First-principles data

Crystal & Space group & Case & Method & Remark & Result \\
\hline
amorphous HfO2 surface model (OH coverage = 6.7 nm⁻²) & - & band of the antisymmetric Hf-O stretch of O bonded to three Hf (mixed with the skeletal bend at Hf bonded to two Cl and four O; Hf-O stretch of O bonded to two Hf; one mode per cell) at the reacting site after the step O-H* + O-HfCl3* → (O)2HfCl2* + HCl (earlier: HfCl4 binds at O-H and loses Cl as HCl), slab model with a cell area of 1.2 nm² & rev-vdW-DF2 & not checked against measurements; one small patch, and a learned potential made the glass; the product may have lower forms & integrated IR absorption intensity per cell, polarised along the surface normal 0.0 km/mol \\
a shorted capacitor of polar (Pca21) Hf0.5Zr0.5O2 (111) between Rh(111) electrodes & - & 6 cation planes thick, ordered alloy, fcc Rh strained to fit the film, abrupt single-domain model, polarization counted from cubic fluorite, with 1/2 F added for each outermost cation at its top interface, polarized toward the top interface & PBEsol on r2SCAN+rVV10 geometries & not checked against measurements; rough, as the potential in the film isn't linear; the film became distorted at an interface & electron barrier shift ΔΦ_e at the upper interface (nonstoichiometric minus stoichiometric) 0.32 eV \\
amorphous In-Ga-Zn oxide (In:Ga:Zn = 2:1:1) & - & O atom (bonded to 1 In and 2 Ga; 2.57 Å from the defect) at interstitial H (charge -1; as a hydroxyl; nearest metals Ga at 2.2 Å, Zn at 2.3 Å, In at 2.4 Å, In at 3.0 Å and In at 3.0 Å) & HSE06 on r2SCAN geometries & such values missed their lab check; a learned potential made the glass; it may ionize in a larger cell; metals trap two of the electrons, and in HSE06 such forms are almost never as stable as charge +1 & oxygen-17 quadrupolar coupling C_Q 5.74 MHz \\
a shorted capacitor of polar (Pca21) ZrO2 (001) between Ti-ended TiN(111) electrodes & - & 8 cation planes thick, rock-salt TiN strained to fit the film, abrupt single-domain model, polarization counted from cubic fluorite, with 1/2 O added and 1/2 H added for each outermost cation at its top interface, polarized away from the top interface & HSE06 band edges on the r2SCAN+rVV10 line-up & this method missed its lab check; a band edge is near the Fermi level in r2SCAN+rVV10, so carriers may spill into the film; electrons in the film probably pin an interface's barrier & electron Schottky barrier height with polarization pointing away from the interface 1.22 eV; n-type SBH (polarization into the interface) 0.63 eV; hole barrier height for polarization directed away from the interface 4.34 eV; p-type SBH (polarization into the interface) 4.93 eV \\
a-InGaO (In:Ga = 1:5) & - & Ga atom (bonded to 4 O; 3.94 Å from the defect) at interstitial H (charge +1; as a hydroxyl; nearest metals Ga at 2.3 Å, In at 2.6 Å, Ga at 2.7 Å, In at 2.9 Å and In at 2.9 Å) & HSE06 on r2SCAN geometries & such values missed their lab check; a learned potential made the glass; the sign means little, as η is near 1 & C_Q (e²qQ/h) of ⁷¹Ga -16.9 MHz \\
near-interface V_Ga, fully strained (pseudomorphic) Al0.5Ga0.5N on GaN(0001) & - & Ga-polar (0001) GaN/Al0.5Ga0.5N interface 1, 4.1 Å into the Al0.5Ga0.5N, site with 4 N bonds & hybrid DFT (HSE06) & one site in one model; a metastable level; the defect moves or rebonds away from this site; this method missed its lab check & defect transition level (+3/+2) above E_V of GaN 1.03 eV; thermodynamic transition level (+3/+2), energy below the conduction band edge of GaN 2.18 eV; defect transition level (+3/+2) above E_V of Al0.5Ga0.5N 1.30 eV; thermodynamic transition level (+3/+2), energy below the conduction band edge of Al0.5Ga0.5N 2.85 eV \\
H diffusion along the Σ7 (0001) twist grain boundary in hcp Ru & - & - & DFT (PBEsol) & the same calculation in r2SCAN missed its lab check & total activation energy for diffusion along [3-1-20] 0.69 eV; total activation energy for diffusion along [-15-40] 0.69 eV; change in diffusion activation energy from bulk to boundary (direction of lowest activation energy) 0.10 eV; difference between grain-boundary and bulk activation energies plus segregation energy (lowest-barrier direction) -0.12 eV \\
corundum (Al2O3) & - & F_O-La_Al complex, charge 0, spin 1/2, about C1 symmetry, nucleus: Al with 5 O at 1.78 to 2.07 Å, 2.79 Å from the atom with the most spin & r2SCAN on HSE06 geometries & this charge is never the stable one & Voronoi spin population of the atom 0.044 electrons \\
adsorbed IrH(PF3)4 on Ir(111) with preadsorbed NH at 5.6 per nm² & - & periodic surface cell of 1.61 square nanometres & rev-vdW-DF2 & the layer has a lower arrangement that the search missed; the search may have missed a lower arrangement of the layer & d_max(Ir-P) within the adsorbate 2.26 Å; d_max(F-P) within the adsorbate 1.58 Å; r(Ir–H) within the adsorbate 1.65 Å \\
reaction AlH2(Cp)* → AlH(Cp)* + H* on Al/Cu-terminated θ-CuAl2(101) & - & - & rev-vdW-DF2 & this method missed its lab check; an earlier saddle may be higher & energy barrier for the surface reaction from the adsorbed initial state 0.07 eV; transition-state energy relative to the gas-phase reactant -1.47 eV \\
monoclinic ZrO2 & - & C_O-Si_Zr complex, charge +3, spin 1/2, on the O site with 3 Zr at a mean 2.09 Å, about C1 symmetry, nucleus: C with 2 O at 1.33 to 1.37 Å, 1 Si at 1.85 Å and 1 Zr at 2.73 Å, part of the defect and with the most spin & r2SCAN on HSE06 geometries & - & Voronoi spin population of the atom 0.543 electrons \\
H interstitial in amorphous In-Hf-Zn-O (In:Hf:Zn = 3:1:2) & - & per-site values, averaged & HSE06 + transition-state theory with r2SCAN prefactors & a learned potential made the glass; not checked against measurements; in r2SCAN it would probably ionise first at some sites & log10(k/s⁻¹) for the lowest-barrier M–H → hydroxyl conversion at 100 °C, q = -1 -0.2; log10(k/s⁻¹) for the lowest-barrier M–H → hydroxyl conversion at 250 °C, q = -1 3.6; log10(k/s⁻¹) for the lowest-barrier M–H → hydroxyl conversion at 400 °C, q = -1 5.7 \\
OH-terminated α-cristobalite SiO2(101) with 4.9 single Si-OH groups per nm² & - & band of the symmetric C-H stretch of CH3 bonded to Si (3 modes per cell) at the reacting site before the step O-SiMe3* + SiH2(NEt2)2 → O-SiH2(NEt2)* + SiMe3(NEt2) (earlier: SiMe3(NMe2) binds at O-H and loses NMe2 as HNMe2), slab model with a cell area of 1.6 nm² & r2SCAN+rVV10 & - & average bond length for the stretching mode 1.095 Å; interatomic force constant along the bond axis, from the Cartesian Hessian 30.0 eV/Å² \\
inward diffusion of O at the Co/Si-terminated CoSi2(110) surface & - & the most weakly bound atom of an adsorbed layer of 4.9 O atoms/nm² (4 per cell), with the others left on the surface, from its most stable site on the surface to that up to 2.15 Å deep & RPBE + harmonic transition-state theory on rescaled rev-vdW-DF2 geometries and vibrations & not checked against measurements & log₁₀(k/s⁻¹) at 200 °C -19.2; log₁₀(k/s⁻¹) at 300 °C -13.6; log₁₀(k/s⁻¹) at 400 °C -9.7 \\
BN & F-43m & C_B-v_B complex, charge 0, spin 1, about Cs symmetry, nucleus: N with 3 B at 1.51 to 1.52 Å, 2.75 Å from the atom with the most spin, mean of 2 alike & DD-PBE0 on HSE06 geometries & - & isotropic ¹⁴N hfcc 25.6 MHz; ¹⁴N anisotropic hyperfine constant b (A∥ = a + 2b) 14.3 MHz; C_Q(¹⁴N) 1.51 MHz; Voronoi spin population of the atom 0.535 electrons \\
aqueous cleavage of the Si-Ge bond of SiH2-Ge on an edge of a ten-atom cage cut from silicon and capped with H, as on a (100) face, with Si elsewhere (a cluster model of SiGe) by HF & - & 3 added explicit waters, c(etchant) = 1 mol/L, along the associative path & PBE0-D3(BJ)/SMD//B3LYP-D4 & this method missed its lab check & relative Gibbs energy of the pre-reactive complex (25 °C, separated reactants as zero) 25.2 kJ/mol; Gibbs energy of activation for TS1 measured from the separated reactants (Si-F formation and H transfer, 25 °C) 76.9 kJ/mol; relative free energy ΔG of the adduct IM1 at 25 °C (separated reactants taken as zero) 71.7 kJ/mol; G(INT2) − G(separated reactants) at 25 °C (bond broken, new group on the center) 80.3 kJ/mol; ΔG‡ of TS3 (step with 2 H transfers) with respect to the separated reactants at 25 °C 80.7 kJ/mol; relative Gibbs energy of the post-reaction complex (25 °C, separated reactants as zero) 4.9 kJ/mol \\
antipolar orthorhombic (Pbca) HfO2 with Sc on 12.5% of the cation sites and compensating vacancies on 3.12% of the O sites & - & clamped to the polar phase's (111) plane at 0% biaxial strain, in its own lowest orientation, one quasi-random Hf28Sc4O62 cell & DFT (LDA) & not checked against measurements & energy difference from the polar Pca2_1 film, E − E_film(Pca2_1) -4.4 meV per formula unit \\
Si0.5Ge0.5(100)-(2×1) slab with every dimer atom bonded to a single Cl & - & etch step (*Si)2SiCl2 + Cl(g) → (*Si)SiCl3 + *Si• (Cl• breaking the Si-Si back bond; once the site has reacted with 1 Cl2), Si site with starting neighbours Cl 2.04 Å, Cl 2.06 Å, Si 2.33 Å, Si 2.34 Å, cell area 1.22 nm² & r2SCAN+rVV10 & not checked against measurements; includes the strain of a crowded layer; its electronic state is in doubt; one random arrangement of the alloy; without the halogen atom's spin-orbit coupling & reaction energy ΔE = E(product) − E(separated reactants), most favorable site found -2.51 eV \\
O interstitial near the interfaces of a Hf0.5Zr0.5O2/SiO2/Si(001) gate stack & - & d = 0.6 Å into Si from interface 1, upper SiO2/Si(001) face, 2-fold Si coordination for q = 0, 2-fold for q = -2 & hybrid DFT (HSE06) & one site in one model; the defect moves or rebonds away from this site & net magnetic moment (spin only) in charge state 0 0.00 μB; d_min of the O atom (bond to Si, q = 0) 1.610 Å; intrinsic atomic orbital (IAO) partial charge of O in charge state 0 -0.91 e \\
clean NiSi(010) surface (indexed in Pnma with b as the shortest axis) & - & C atom (bonded to H and 2 C, and to Ni of the surface) of intact adsorbed CoCp2, adsorbate coverage of 0.89 per nm² & r2SCAN ΔSCF on r2SCAN+rVV10 geometries & its lab check passed, but had no case like this; the thin slab distorts; the surface is metastable, as it has a lower form; partly dissociated, with a bond stretched by over 18%; a bond of the surface opens & C 1s core-level binding energy relative to E_F (calibrated against one experimental peak) 284.18 eV \\
beta-Ga2O3 & C2/m & vacancy of Ga next to interstitial H, on the Ga site with 4 O neighbours at a mean 1.84 Å, net spin 1 μB at charge -1 and 0 μB at charge -2, in a metastable form at charge -1 & hybrid DFT (HSE06) & - & generalized coordinate change ΔQ, charge states -1/-2 2.47 amu^½ Å; largest shift in atomic position between the relaxed -1 and -2 charge states 0.14 Å \\
a-GaZnO (Ga:Zn = 1:5) & - & Zn atom (bonded to 4 O; 2.32 Å from the defect) at interstitial H (charge -1; as a hydroxyl; nearest metals Zn at 2.3 Å, Zn at 2.3 Å, Ga at 2.4 Å, Zn at 2.4 Å and Zn at 2.6 Å) & DFT (r2SCAN) & not checked against measurements; a learned potential made the glass; it may ionize in a larger cell; metals trap two of the electrons, and in HSE06 such forms are almost never as stable as charge +1; without the cell's charged background, about 0.2 eV higher per unit of positive charge; with the core hole its sign may differ & initial-state contribution to the Zn 1s binding energy shift from the average over Zn atoms in the defect-free film 0.17 eV; initial-state Zn 1s core-level binding energy shift relative to the same atom in the defect-free structure 0.04 eV \\
CuAu-type In0.5Ga0.5As & - & C_As-C_As complex, In and Ga in alternate (001) planes (the real alloy is mostly random), charge +2, C1 symmetry, further mode above the host's phonon bands: the only one, largest on a Ga with 3 As as neighbours & DFT (r2SCAN) & - & wave number within the harmonic approximation 275 cm-1 \\
fluorinated rutile SnO2 (110) facet with 9.3 × 10¹⁴ F atoms/cm² & - & reaction Sn(CH3)2* + F* + CH4(g) → Sn(CH3)3* + HF(g) at a top Sn atom (originally bonded to 5 O and 1 F), in-plane supercell area: 1.29 nm2 & ωB97M-V//r2SCAN+rVV10 & not checked against measurements; a state may be metastable; sensitive to the slab's thickness & reaction energy of ligand uptake 1.44 eV \\